Calculated properties

Al6P5Sb in P3m1
functional: TPSS
formation energy from the elements: -0.51 eV per atom

BaSrLa2Au4Sn4 in C2/m
functional: PBEsol
remark: doubtful: the cell and its end members may not have kept one structure
BaLaAu2Sn2–SrLaAu2Sn2 mixing energy (P-3m1 endmembers as reference): 3.989 meV atom⁻¹

MgHg3RhNi in C2/m, at 4 GPa
functional: MACE-MPA-0 (machine-learned potential)
remark: without LO-TO splitting
ω_max(Γ): 297 1/cm

L12 ZrPt3 in Pm-3m, -0.75% biaxial strain in the (001) plane
functional: EAM (force field)
energy relative to the unstrained structure: -0.024 meV atom⁻¹
mean biaxial stress (tension positive): 0.000 GPa

Al4AsS3 in I4/mmm, +2.4% uniaxial strain along [001]
functional: HSE06
min. optical phonon freq. at Γ (imag. as negative): -96.94 1/cm

AgHgAlTe3 in Cm
functional: r²SCAN
min. optical phonon freq. at Γ (imag. as negative): 21.99 1/cm

Z-phase TaCrN in P4/nmm
functional: HSE06
average volume per atom: 10.9 Å^3/atom

In3Ga2N4As in R3m, +1.5% uniaxial strain along [0001]
functional: r²SCAN
min. optical phonon freq. at Γ (imag. as negative): 45.59 1/cm

BeHgZn2S4 in R3m
functional: LDA
hole effective mass (harmonic mean over directions): 0.422 m0

MgCd3Hg2Te6 in P3m1, +2.4% uniaxial strain along [1-100]
functional: MACE-MPA-0 (machine-learned potential)
min. optical phonon freq. at Γ (imag. as negative): 16.63 1/cm

LaLuSbTe in R3m
functional: optB86b-vdW
DOS within ~0.2 eV of E_F: 0.425 states/eV per atom
Fermi velocity averaged over the Fermi surface: 6.082 10⁵ m/s

HgO in P3221, +4.5% biaxial strain in the (11-20) plane, other dimensions held
functional: BLYP+D3(BJ)
calculated direct band gap: 1.522 eV

Te2Se in R3m, -1.2% biaxial strain in the (0001) plane
functional: r2SCAN+D3(BJ)
out-of-plane strain normal to (0001): 0.934 %

krypton in P6_3/mmc, at 3 GPa
functional: r2SCAN+D3(BJ)
remark: without LO-TO splitting
ω_max(Γ): 107 1/cm

RbKCaSnO4 in P2/m, -3% biaxial strain in the (001) plane
functional: PBEsol
remark: without LO-TO splitting
ω_max(Γ): 531 1/cm

YCuC2 in Amm2
functional: PBEsol
λ_ep: 0.661
electronic mean free path at room temperature: 6.248 nm

akimotoite (magnesium metasilicate) in R-3, +4.5% uniaxial strain along [0001]
functional: PBEsol
energy relative to the unstrained structure: 16.86 meV atom⁻¹
stress along the uniaxial loading direction (positive for tension): 13.66 GPa

ZrRu3B in Pm-3m
functional: SevenNet-l3i5 (machine-learned potential)
formation energy from the elements: -0.50 eV per atom

scheelite strontium tungstate in I4_1/a, +1.5% uniaxial strain along [110]
functional: r²SCAN
min. optical phonon freq. at Γ (imag. as negative): 76.42 1/cm
average ε_∞: 3.333
polarization-averaged long-wavelength refractive index: 1.826
lab value: unstrained SrWO4 (I41/a): refractive index 1.8719 (at 589 nm, along c)

MgAl2TiO6 in R3, -3.6% uniaxial strain along [0001]
functional: DD-RSH-CAM
calculated E_gap: 7.02 eV

TiGaAl2 in I4/mmm
functional: optB88-vdW
DOS within ~0.2 eV of E_F: 0.414 states/eV per atom
Fermi velocity averaged over the Fermi surface: 5.049 10⁵ m/s

NiSn in P6_3/mmc
functional: HSEsol
min. optical phonon freq. at Γ (imag. as negative): 141.6 1/cm

Cs3AuIBr in Imm2
functional: PET-OMat-S (machine-learned potential)
ω_max(Γ) of the simulation cell: 73.11 1/cm
Cs3AuI2–Cs3AuBr2 mixing energy (Immm endmembers as reference): 3.153 meV atom⁻¹

ScZrZn6 in P-6m2
functional: r2SCAN+D3(BJ)-ATM
DOS within ~0.2 eV of E_F: 0.363 states/eV per atom

LaTiO in P4/nmm
functional: rVV10
magnetic moment: 0.24 Bohr magnetons per atom

Mg2CdZn2Te5 in R3m
functional: DD-RSH-CAM+SOC
calculated E_gap: 2.20 eV

Hf2In2N in R-3m, at 4 GPa
functional: HSE12
average volume per atom: 18.1 Å^3/atom

Cd3SnTe4 in I-42m
functional: r2SCAN+SOC
formation energy from the elements: -0.38 eV per atom

Ca3GaO in Pm-3m, -1.6% biaxial strain in the (001) plane
functional: r2SCAN+rVV10
DOS within ~0.2 eV of E_F: 0.630 states/eV per atom

iodyl fluoride in Cc, +3% biaxial strain in the (010) plane
functional: r2SCAN+D3(BJ)
remark: doubtful: it relaxed to a cell whose proportions differ from the given one's by over 8%
calculated E_gap: 3.38 eV

Zr2N in Pnnm
functional: HSE06
DOS within ~0.2 eV of E_F: 0.354 states/eV per atom

B5P3Sb2 in R3m
functional: HSEsol
calculated direct band gap: 1.863 eV